1. wurtzite MgO in P6_3mc, hexagonal, (10-10) facet, 14.3 Å film: SevenNet-0+D3(BJ) (machine-learned potential) γ_surf 1.63 J m-2; vs lab value: MgO (Fm-3m): mean surface energy = 1 J/m² (298 K, in vacuum)
2. PtPdGeSi in Pmn2_1, orthorhombic, gallium dopant on a germanium site (Ga(Ge)), 12.5% Ga: GGA-PBEsol N(E) within ~0.4 eV of EF 0.264 states/eV per atom
3. Si2CGe in Cm, monoclinic, (010) facet, 5.1 Å film: RPBE N(E) within ~0.2 eV of EF 0.391 states/eV per atom
4. Ti-Ta-Al compound TiTaAl4 in Amm2, orthorhombic, (010) facet, 7.7 Å film: LDA E_vac − EF 4.55 eV
5. Ga6P3SbAs2 in Pm: r²SCAN hole effective mass (harmonic mean over directions) 0.176 m_0, ΔH_mix relative to Ga2PAs (Pm) and Ga2PSb (Pm) 13.10 meV per atom
6. ordered Hf0.5Zr0.5N in P4/mmm, tetragonal, (110) facet, 4.5 Å film: GGA-PBEsol E_vac − EF 2.88 eV
7. tin platinum selenide (SnPtSe4) in P2/m, monoclinic, ultrathin sheet, 2 layers: r2SCAN+SOC EA 4.79 eV
8. TiSi5C6 in P3m1, trigonal, neutral silicon-on-carbon antisite (Si(C)) (site 3 of 6), 48-atom cell, from the pure elements: LDA (remark: doubtful: it includes the strain energy of another functional's geometry) E_form 1.04 eV
9. AuAg3 in R-3m, (11-20) surface, 7.2 Å film: GGA-PBEsol E_vac − EF 4.49 eV
10. Zr2HfPbSi2O12 in C2: LDA (remark: doubtful: it includes the strain energy of another functional's geometry) enthalpy of formation -2.84 eV/atom
11. tantalum vanadium carbide (TaVC2) in R-3m, rhombohedral: GGA-PBE calculated bandgap energy 0.00 eV
12. ordered AlP0.25As0.75 in Amm2, orthorhombic, neutral phosphorus self-interstitial (P(i)), 64-atom cell: r²SCAN total magnetic moment per cell 1 μB, largest single-site spin moment (m_max) 0.126 μB